Crystal; Space group; Case; Theory; Remark; Result; experiment
Cu2MgO3; P3m1, No. 156; -; PBEsol; doubtful; electronic density of states near the Fermi level (within about 0.4 eV) 0.782 states/eV per atom; -
HgPt3; Pm-3m, No. 221; -; PBEsol; without LO-TO splitting; highest Γ-point phonon frequency 176 cm^-1; -
Al3CuNiRh; Cmcm, No. 63; -; r2SCAN; -; mean atomic volume 12.9 A^3/atom; -
TiAl; P-6m2; +3% biaxial strain in the (0001) plane, other dimensions held; MEAM (force field); -; "ΔE vs. the undeformed cell 21.15 meV/atom; average in-plane normal stress (+ tensile, − compressive) 6.317 GPa"; -
Br4K2Pt; P4/mmm, No. 123; -; PBE; -; CBM effective mass 0.75 m_0; -
O6Pb2TiZr; Pmm2, No. 25; -1% isotropic strain within the (010) plane; PET-OMAD-S+D3(BJ) (machine-learned potential); -; mean atomic volume 13.0 A^3/atom; -
BiNaO2; P4mm, No. 99; at 7.5 GPa; PBE; -; volume strain ε_V -17.62 %; -
CdCl6Cs2Hg; Fm-3m, No. 225; -; WC; -; calculated E_g^dir 0.362 eV; -
H2InO2Tl; Amm2, No. 38; -; rev-vdW-DF2; -; mean atomic volume 15.6 A^3/atom; -
Co2FePd; P4/mmm, No. 123; -; PET-OMat-S (machine-learned potential); -; "polycrystalline shear modulus in the Voigt-Reuss-Hill approximation 76.87 GPa; E_Hill 200.3 GPa; single-crystal elastic constant C11 234.1 GPa; single-crystal elastic constant C12 157.2 GPa; single-crystal elastic constant C13 134.3 GPa; single-crystal elastic constant C33 211.7 GPa"; -
ScPb2SbO6; P4/mmm; +1.2% biaxial strain in the (100) plane; PBE; -; CBM effective mass 0.33 m_0; -
Cs2O3RbV; P2_1/c, No. 14; -; PBE+U; -; ΔH_f -1.83 eV/atom; -
CdTe; -; +2.4% [111] uniaxial strain, lateral dimensions fixed; r2SCAN; -; calculated band-gap energy 1.03 eV; unstrained CdTe (F-43m): band gap 1.47 eV (300 K)
NbSi4Ti3; Pmmm, No. 47; -; PBEsol; -; ΔH_f -0.57 eV/atom; -
WC-type SZr; -; -; LDA; doubtful; electronic density of states near the Fermi level (within about 0.2 eV) 0.130 states/eV per atom; -
CoCu6Pt; P-6m2, No. 187; -; PET-OMat-S (machine-learned potential); -; ΔH_f 0.04 eV/atom; -